{"compound": "Cu3Au-type Mn3Sb", "method": "r2SCAN", "volume [Å³/atom]": 16.3}
{"compound": "rhombohedral Al4 C5 Hf2", "space_group": "R-3m, No. 166", "method": "r2SCAN", "volume [Å³/atom]": 11.8}